Computed values

tetragonal (P42/nmc) ZrO2 with Mg on 3.12% of the cation sites, compensating vacancies on 1.56% of the O sites and uncompensated vacancies on 3.12% of the O sites, stress-free, one quasi-random Zr31MgO61 cell | r²SCAN+rVV10 | effective coordination number of Mg: 5.1 | average length of bonds to Mg: 2.100 Å | effective coordination number of Zr: 6.5 | average length of bonds to Zr: 2.153 Å | effective coordination number of O: 3.4 | average length of bonds to O: 2.152 Å